We ran GGA-PBE on the CuScTe2 (11-20) surface in P3m1 (6.4 Å slab) and found that its ionization potential is 4.88 eV.

When a (110) surface slab of ITl (thickness of about 15 Å, with substitution of the outermost Tl by In) is calculated with HSE06@PBE, the ionization potential is 5.34 eV.

We ran r²SCAN on a two-dimensional structure of SSeW in P-3m1 (number of layers: 2) and found that its ionization potential is 4.65 eV.

We ran HSE on the CdCl3K (010) surface in Pnma (4.1 Å slab) and found that its ionization potential is 8.52 eV.